optB88-vdW//rev-vdW-DF2 gives *CH$_2$C(C)C(C)CHO → *CH$_2$C(C)C(C)CO + *H over Ru(0001) (remark: the same calculation in rev-vdW-DF2 missed its lab check) an activation barrier from the adsorbed reactant of 0.79 eV.
rev-vdW-DF2 predicts that the reaction Al(CH3CH(CH2)CH3)3I* → Al(CH3CH(CH2)CH3)2I* + CH3CH(CH2)CH3* on Al-terminated θ-CuAl2(001) (remark: this method missed its lab check; only an estimate, as no saddle converged) has an activation barrier from the adsorbed reactant of 0.35 eV.
rev-vdW-DF2 predicts that the reaction CHOH* → CH* + OH* on Mo(111) (remark: this method missed its lab check) has an activation barrier from the adsorbed reactant of 0.25 eV.
optB88-vdW//rev-vdW-DF2 predicts that CH$_3$C* → CH$_3$* + C* on Ni(111) (remark: the same calculation in rev-vdW-DF2 missed its lab check) has an activation barrier from the adsorbed reactant of 1.96 eV.